Simulation summary

Crystal, Symmetry, Case, Method, Remark, Result
reaction Ir(acac)(CO)2* → Ir(CH3C(O)CC(CH3)O)(CO)2* + H* on Ir(211) precovered with 2.2 Si per nm², -, "1.82 nm² cell, acac: acetylacetonate", r²SCAN+rVV10//rev-vdW-DF2, the same calculation in rev-vdW-DF2 missed its lab check on clean surfaces' barriers; it binds differently on the clean surface, "energy of the transition state less that on the clean surface, both relative to the gas 0.67 eV"
a-SiO2 with a free-OH surface coverage of 1.4 groups/nm², -, "etch step (*O)Si(OH)3 + H2O(g) → *OH + Si(OH)4(g) (H2O breaking the last Si-O back bond; once the site has reacted with 2 H2O), at the Si that starts bonded to O at 1.61, O at 1.63, O at 1.63 and O at 1.63 Å, whose 1.63 Å bond breaks, 1.45 nm² cell", HSE06-D3(BJ)//r²SCAN+rVV10 with a CCSD(T) cluster correction, "not checked against measurements; one patch of a glass that a learned potential made; one site of one small amorphous model; the reference surface relaxed to a lower form; the surface is metastable, as it has a lower form", "adsorption energy before reaction (negative if bound) -0.65 eV; reaction energy (from the separated reactants to the separated products) 0.97 eV; reaction energy (from the separated reactants to the adsorbed products, before desorption) -0.14 eV; desorption energy of the gaseous product 1.11 eV"
cubic Y2O3, #206, "Zr_Y, on the Y site with 6 O neighbours at a mean 2.28 Å, net spin 1 μB at charge 0 and 0 μB at charge -1, in a metastable form at charge 0", HISS, such values missed their lab check, vertical photoionization energy (electron release from charge -1) 1.66 eV
4H-SiC, P63mc, "Ag on Si's site, 4H polytype, charge -2, spin 1/2, on the hexagonal site of Si, about C1 symmetry, nucleus: C with 3 Si at 1.81 to 1.83 Å and 1 Ag at 2.14 Å, 3.44 Å from the atom with the most spin", r²SCAN on HSE06 geometries, -, net spin on the atom (in its Voronoi cell) 0.226 electrons
amorphous oxide of Ga and Zn in the atomic ratio 5:1, -, "Ga atom (with a share of the trapped electrons; neighbours O at 1.86, 1.88 and 1.90 Å; nearest metal Ga at 2.43 Å; 1.55 Å from the defect) at an O vacancy holding one H (charge -1; as H on metal; the missing O was bonded to 3 Ga; nearest metals Ga at 1.5 Å, Ga at 1.5 Å, Ga at 1.8 Å, Ga at 3.3 Å and Ga at 3.5 Å)", HSE06 on r²SCAN geometries, such values missed their lab check; a learned potential made the glass; metals trap two of the electrons, quadrupole coupling C_Q of ⁷¹Ga 18.2 MHz; field-gradient asymmetry η 0.42
monoclinic HfO2, -, "Nb_Hf–N_i complex, charge +1, spin 1/2, about C1 symmetry, nucleus: O with 3 Hf at 2.05 to 2.08 Å and 1 O at 2.36 Å, 3.17 Å from the atom with the most spin", HSE06, this charge is never the stable one, isotropic ¹⁷O hyperfine coupling a -10.0 MHz; axial ¹⁷O hyperfine coupling b (A∥ = a + 2b) -5.90 MHz; quadrupole coupling eQVzz/h of ¹⁷O -1.24 MHz; field-gradient asymmetry η 0.75; net spin on the atom (in its Voronoi cell) 0.032 electrons; net s spin on the atom (in its PAW sphere) 0.001 electrons
α-GeSe, -, Pd_i, HSE06, a lower state may be missing; a charge may not be stable; a further charge may be stable; this method missed its lab check, highest stable charge 2 e
cubic Dy2O3, -, "vanadium substitutional on dysprosium, on the 24d site with 6 O neighbours at a mean 2.28 Å", DD-RSH-CAM, this method missed its lab check, highest stable charge 2 e; lowest stable charge -1 e
monoclinic Ga2O3, -, "Zn_Ga–Zn_Ga complex, charge -1, spin 1/2, on the Ga site with 4 O at a mean 1.84 Å and the Ga site with 4 O at a mean 1.84 Å, about Cs symmetry, nucleus: O with 3 Ga at 1.85 to 1.99 Å, 2.55 Å from the atom with the most spin", DD-PBE0 on HSE06 geometries, -, isotropic ¹⁷O hyperfine coupling a -25.2 MHz; axial ¹⁷O hyperfine coupling b (A∥ = a + 2b) -16.1 MHz; quadrupole coupling eQVzz/h of ¹⁷O 4.31 MHz; net spin on the atom (in its Voronoi cell) 0.089 electrons
amorphous indium gallium zinc oxide with an atomic ratio of In:Ga:Zn = 1:4:1, -, "Ga atom (bonded to 4 O at 1.82 to 1.91 Å), defect-free, quenched sample 8", r²SCAN with semicore states, such values missed their lab check; a learned potential made the glass, quadrupole coupling C_Q of ⁷¹Ga 16.3 MHz
amorphous In-Zn oxide (In:Zn = 2:1), -, "O atom (neighbours In at 2.05 Å (which has 5 O), Zn at 2.05 Å (4 O), In at 2.08 Å (5 O); 2.72 Å from the defect) at an O vacancy with one H 3.7 Å away (charge -1; as H on metal; the missing O was bonded to 1 In and 2 Zn; the metals nearest to the vacant site are Zn at 1.7 Å, In at 1.8 Å, Zn at 1.8 Å, Zn at 3.0 Å and In at 3.4 Å)", LAK on r²SCAN geometries, "such values missed their lab check; a learned potential made the glass; it may ionize in a larger cell; metals trap two of the electrons, and in HSE06 such forms are almost never as stable as charge +1", quadrupole coupling C_Q of ¹⁷O -4.42 MHz; field-gradient asymmetry η 0.43
amorphous In-Ga-Zn oxide (In:Ga:Zn = 2:3:1), -, "Ga atom (with a share of the trapped electrons; neighbours O at 1.94, 1.97 and 2.03 Å; nearest metal In at 2.80 Å; 4.64 Å from the defect) at interstitial H (charge -1; as a hydroxyl; nearest metals Zn at 2.4 Å, Zn at 2.5 Å, In at 2.6 Å, Ga at 2.9 Å and Ga at 3.3 Å)", r²SCAN, "not checked against measurements; a learned potential made the glass; metals trap two of the electrons, and in HSE06 such forms are almost never as stable as charge +1; includes a lasting rearrangement of the glass; without the cell's charged background, about 0.2 eV higher per unit of positive charge; with the core hole its sign may differ", initial-state Ga 1s binding-energy shift (relative to its element's mean in the defect-free film) 0.59 eV; initial-state Ga 1s binding-energy shift (relative to the same atom without the defect) 0.43 eV